Simulation summary

vdW-DF-cx predicts that triclinic La6IrP2Se3 (P-1, no. 2) has a DOS near EF (about ±0.4 eV) of 0.541 states/eV per atom. HSE gives a substitutional platinum impurity at the iridium site (site 2 of 3) in orthorhombic MoIr2Co (Amm2, no. 38) (1/16 substitution) a DOS near EF (about ±0.4 eV) of 0.402 states/eV per atom, a spin polarisation near the Fermi level of 24.43 %, a total spin moment per cell of 14.16 μ_B and a largest single-site spin moment (m_max) of 2.091 μ_B. HSE gives a substitutional germanium impurity at the copper site in tetragonal CuO (P4_2/mmc, no. 131) (1/16 substitution) a DOS near EF (about ±0.4 eV) of 0.348 states/eV per atom. vdW-DF-cx predicts that a neutral germanium-on-nickel antisite defect in hexagonal SrNi2Ge (P6_3/mmc, no. 194) (32-atom host supercell) has a DOS near EF (about ±0.4 eV) of 0.601 states/eV per atom. GGA-PBEsol gives Ti2AgCuAl2 (Amm2) a DOS near EF (about ±0.4 eV) of 0.823 states/eV per atom, a spin polarisation near the Fermi level of -5.54 % and a largest single-site spin moment (m_max) of 0.957 μ_B. rSCAN gives a neutral H interstitial in SrPdP (P-6m2) (24-atom cell) (remark: doubtful) a DOS near EF (about ±0.4 eV) of 0.353 states/eV per atom. GGA-PBEsol predicts that a substitutional magnesium impurity at the zinc site in monoclinic Cu2ZnSnSe3Te (Cm, no. 8) (1/4 substitution) has a DOS near EF (about ±0.4 eV) of 0.153 states/eV per atom. MVS gives Ba4Ca3Mg (P4/mmm) a DOS near EF (about ±0.4 eV) of 1.290 states/eV per atom. vdW-DF-cx gives a substitutional tantalum impurity at the titanium site in tetragonal Ti2C (I4_1/amd, no. 141) (1/16 substitution) a DOS near EF (about ±0.4 eV) of 0.551 states/eV per atom. DFT-LDA predicts that trigonal Sc6PdSi2 (P31m, no. 157) has a DOS near EF (about ±0.4 eV) of 1.350 states/eV per atom. r²SCAN predicts that cubic RhPdNiAl (F-43m, no. 216) has a DOS near EF (about ±0.4 eV) of 0.819 states/eV per atom, a spin polarisation near the Fermi level of -68.95 % and a largest single-site spin moment (m_max) of 0.844 μ_B. EV93 predicts that tetragonal Ta2Ru3Co3 (P-4m2, no. 115) has a DOS near EF (about ±0.4 eV) of 1.121 states/eV per atom. AM05 predicts that a substitutional zinc impurity at the cobalt site in monoclinic Zr3Co4Ge4 (C2/m, no. 12) (1/12 substitution) has a DOS near EF (about ±0.4 eV) of 0.684 states/eV per atom. BEEF-vdW gives Ni substituting for Sn in alpha-Sn (Fd-3m) (1 in 32) a DOS near EF (about ±0.4 eV) of 0.312 states/eV per atom. r²SCAN gives a neutral P-on-N antisite (site 1 of 2) in Al5N4P (I-4m2) (50-atom cell) a DOS near EF (about ±0.4 eV) of 0.035 states/eV per atom. DFT-LDA predicts that Hf substituting for Sc (next to 4 Au and 4 Cu) in Sc3Au2Cu (P-3m1) (16.7% Hf) has a DOS near EF (about ±0.4 eV) of 0.909 states/eV per atom.